Computed values

formula  case  functional  remark  result
O-vacancy center plus extra H in the near-interface region of the HfO2/Ge(001) structure  0.4 Å into amorphous HfO2 from interface 1, the upper Ge(001) face against HfO2  r2SCAN  one site in one model; the passivant doesn't stay bonded at the defect; includes a wider rearrangement of the stack; the same calculation in HSE06 missed its lab check  +3/+1 trap level above the germanium valence band edge 0.01 eV
O-vacancy defect near the interface between GeO2 and Ge(111)  1.4 Å deep in the a-GeO2 layer measured from interface 1, bonded to 2 Ge  TASK  one site in one model; one charge is only metastable; not converged with the cell's size; the same calculation in HSE06 missed its lab check  +2/+1 trap level above the germanium valence band edge -0.54 eV; +1/0 trap level above the germanium valence band edge -1.83 eV
Ge vacancy defect near the (001) Ge/SiO2 interface  4.9 Å deep on the Ge side of interface 1, 4 Ge bonds at the site  r2SCAN  one site in one model; one charge is only metastable; a nearby site is lower; a lower state of another sort isn't counted; not converged with the cell's size; the same calculation in HSE06 missed its lab check  -3/-4 trap level above the germanium valence band edge 0.82 eV